Simulation summary

| Compound | System | Theory | Remark | Si segregation energy relative to the slab centre (negative if favourable) [eV per Si] |
|---|---|---|---|---|
| vacuum-separated ZrO$_{2}$ ($\bar{1}$11) slab containing 6 cation layers and constructed from the monoclinic structure (space group P21/c) | with 2 H2O taken up on each face, doped with 1 Si for Zr per 44 Å² cell, dopants in the second cation layer | LDA on r2SCAN+rVV10 geometries | the same calculation in r2SCAN+rVV10 missed its lab check | -0.597 |
| isolated slab of 6 cation layers cut parallel to the (100) plane of β-Ga$_{2}$O$_{3}$ (space group C2/m) | indexed on a 12.2 × 3.0 × 5.8 Å cell, 2×1 cell, bare, doped with 1 Si for Ga and 1 N for O per 35 Å² cell, dopants in the second cation layer | one-shot HSE06 on r2SCAN+rVV10 orbitals and geometries | the same calculation in r2SCAN+rVV10 missed its lab check | -0.139 |
| vacuum-separated HfO$_{2}$ ($\bar{1}$11) slab containing 6 cation layers and constructed from the monoclinic structure (space group P21/c) | with 2 H2O taken up on each face, doped with 1 Si for Hf per 44 Å² cell, dopants in the second cation layer | one-shot HSE06 on r2SCAN+rVV10 orbitals and geometries | the same calculation in r2SCAN+rVV10 missed its lab check | -0.375 |
| freestanding anatase (I41/amd) TiO$_{2}$ (101) slab with 6 cation layers | 2x1 cell, bare film, Si-doped at 1 Ti sites, cell area 39 Å², dopants at the surface cation sites | r2SCAN on r2SCAN+rVV10 geometries | the same calculation in r2SCAN+rVV10 missed its lab check | 0.034 |